Crystal  measured  Theory  Result
perovskite KMgF₃  bulk modulus = 75.6 GPa (perovskite, single crystal, 298 K, adiabatic, ultrasonic pulse)  PET-OMAD, Reuss's bound at 300 K, on a structure that the potential relaxed and DFT didn't  bulk modulus B 66 GPa
AlB2-type UB₂  formation enthalpy = -161.6 kJ/mol (298 K)  PET-OMat (a learned potential that was trained on PBE), at its own relaxed structure and not DFT's  E_form -0.58 eV per atom